First-principles data

Task: estimate the HSE06 on r2SCAN+rVV10 geometries result for Mg-doped polar orthorhombic Hf0.25Zr0.75O2 (Pca2₁) with Mg on 3.12% of cation sites and charge-compensating vacancies on 1.56% of O sites (stress-free, one quasi-random Zr24Hf7MgO63 cell, uniform polarization reversal with the polar and spacer layers swapping roles).
Answer: calculated band gap (at the transition state) 5.4 eV